Calculated properties

When a surface Zr atom (bonded to 6 O, and to Si of the adsorbate; 0.9 Å below the adsorbate-free surface's top heavy atom) beside reacted Si2H6 (split into SiH3 (on O) and SiH3 (on Zr)) on pristine (-111) facet of m-ZrO₂ (adsorbed at an areal density of 0.75/nm²) is calculated with r2SCAN on r2SCAN+rVV10 geometries (remark: other products may be lower), the Q_Bader of Zr (ground state) is 2.53 e and the final-state Bader charge of Zr, including the core-hole charge is 2.44 e.